## Bi12NiO20 (bismuth nickel oxide) (I23), (110) slab, slab: large
DFT-r2SCAN results
meta-GGA (r2SCAN) adsorption energy for *H: -2.03 eV
*CH3 adsorption energy ΔE from r2SCAN: -0.77 eV
E_ads(H) − E_ads(CH3) (r²SCAN): -1.26 eV

## Ta2NbN (tantalum niobium nitride) (P4/nmm), (001) slab, slab: large
DFT-r2SCAN results
meta-GGA (r2SCAN) adsorption energy for *H: 0.29 eV
meta-GGA (r2SCAN) adsorption energy for *N: 0.96 eV
r²SCAN adsorption energy difference ΔE_H* − ΔE_N*: -0.67 eV

## (201) intermetallic Gd2Pd2In surface (P4/mbm)
DFT-r2SCAN results
meta-GGA (r2SCAN) adsorption energy for *H: -0.52 eV
meta-GGA (r2SCAN) adsorption energy for *N: -0.82 eV
r²SCAN adsorption energy difference ΔE_H* − ΔE_N*: 0.293 eV

## (100) rock-salt HfC surface
DFT-r2SCAN results
meta-GGA (r2SCAN) adsorption energy for *H: -0.52 eV